Computed values

Nb<sub>2</sub>AlC (R-3m, #166) by HSE -> formation energy -0.6 eV per atom
Mg3Sc3Pt2 (P-62m) by GGA-PBEsol -> lowest optical phonon at the zone centre (negative if imaginary) 85.46 cm⁻¹, resistivity from phonons at 300 K (in the basal plane) 33.57 μΩ cm, resistivity from phonons at 300 K (along c) 45.50 μΩ cm, electron-phonon coupling constant λ 0.398, electrons' mean free path at 300 K 4.716 nm
ScHfAg<sub>4</sub> (P4/mmm, #123) by r2SCAN+SOC -> formation energy -0.2 eV per atom
Li<sub>2</sub>ZnSiS<sub>2</sub>Te<sub>2</sub> (C2, #5) by B3LYP -> calculated band gap 2.9 eV
PdCuGa<sub>2</sub> (P4/mmm, #123), on the lattice of PdCuAl2 by HSE (remark: doubtful) -> mean Fermi velocity 12.71 10⁵ m/s
ordered Li<sub>0.5</sub>Na<sub>0.5</sub>GaS<sub>2</sub> (I-4, #82) by PET-OMat-S (machine-learned potential) -> volume 22 Å³ per atom
BaCaZn (I4mm) by rMS-RPBEl -> density of states within about 0.2 eV of the Fermi level 0.980 states/eV per atom, mean Fermi velocity 3.538 10⁵ m/s
TiNbGe<sub>2</sub>As<sub>2</sub> (P4mm, #99) by r2SCAN+SOC -> density of states within about 0.4 eV of the Fermi level 0.286 states/eV per atom
ordered Cd<sub>0.2</sub>Zn<sub>0.8</sub>Se (R3m, #160), -2.25% biaxial strain in the (0001) plane by PET-MAD-S 1.6 (machine-learned potential) -> energy relative to the unstrained cell 8.617 meV/atom, mean in-plane stress, positive in tension -2.673 GPa
Zn<sub>2</sub>Ga<sub>2</sub>O<sub>5</sub> (R3m, #160), -1.5% biaxial strain in the (10-10) plane by MACE-MPA-0 (machine-learned potential) -> volume 11 Å³ per atom
Ni<sub>2</sub>CuGa (I-4m2, #119) by r²SCAN -> formation energy -0.2 eV per atom
MoPt (P4/mmm, #123) by MACE-MPA-0 (machine-learned potential) -> volume 15 Å³ per atom
Ti5Mo (P4/mmm) by GGA-PBEsol -> density of states within about 0.2 eV of the Fermi level 1.919 states/eV per atom
CMo<sub>2</sub> (P-3m1, #164) by WC -> volume 12 Å³ per atom
CaZrGa (P4/nmm, #129) by GGA-PBEsol -> phonon-limited resistivity at 300 K 53 μΩ cm
Cd<sub>2</sub>OSe (P3m1, #156), at 1 GPa by GGA-PBEsol -> lowest optical phonon at the zone centre (negative if imaginary) 28.85 cm⁻¹
TiV<sub>2</sub>RuN<sub>4</sub> (P-3m1, #164) by r2SCAN+SOC -> formation energy -0.9 eV per atom
Rb2ScInIBr5 (P1) by mTASK -> calculated band gap 3.4 eV
SrAl2C2 (P-3m1) by GGA-PBEsol -> lowest optical phonon at the zone centre (negative if imaginary) 144.0 cm⁻¹
ordered Mg<sub>0.5</sub>Zn<sub>0.5</sub>Se (P-4m2, #115), 1 + 1 superlattice by PET-OMAD-S (machine-learned potential) -> mean lattice thermal conductivity at 300 K 11.77 W/(m K), lattice thermal conductivity across the c axis at 300 K 12.40 W/(m K), lattice thermal conductivity along the c axis at 300 K 10.50 W/(m K), mean lattice thermal conductivity at 300 K with a single isotope of each element 12.29 W/(m K)
MgGa<sub>2</sub>SnN<sub>4</sub> (I-42m, #121) by LDA -> hole mass (harmonic mean over directions) 0.394 m_e
Pb<sub>2</sub>ZnSSe<sub>2</sub> (P-3m1, #164), on the lattice of Pb2SnSSe2 by TM -> calculated band gap 0.4 eV
ordered Hf<sub>0.5</sub>Zr<sub>0.5</sub>TaGe (I4mm, #107) by MACE-MPA-0 (machine-learned potential) -> formation energy -0.6 eV per atom
Al<sub>5</sub>P<sub>3</sub>Se<sub>3</sub> (Pmm2, #25) by HSE -> density 3.113 g/cm³, mean distance to the nearest neighbour 2.364 Å, lattice constant a 3.863 Å, lattice constant b 11.59 Å, lattice constant c 5.534 Å, mean distance from Al to its 4 nearest neighbours 2.387 Å